First-principles data

LDA (Quantum ESPRESSO, on a learned potential's structure) run on O-doped Ru (112̄3) GB (interstitial site 1) finished: segregation energy normalised per defect = -2.03 eV, grain boundary energy per unit area = 0.916 J m-2